Simulation summary

compound  case  method  remark  distance from Ag to its nearest atom [Å]
Ag interstitial in a-HfO₂  charge state 0, averaged over the lowest-energy site in each cell  r²SCAN  this method missed its lab check; a learned potential made the glass; an electronic state is unsure  2.31